Computed values

When Si_Hf in monoclinic HfO2 (space group P21/c) (net spin 0 μB at charge 0 and 1 μB at charge -1, in a metastable form at charge 0) is calculated with DFT (r2SCAN) (remark: one vibration describes it poorly; the host also self-traps holes; such values missed their lab check), the free-to-bound emission linewidth at 0 K (hole capture in charge state -1) is 0.42 eV.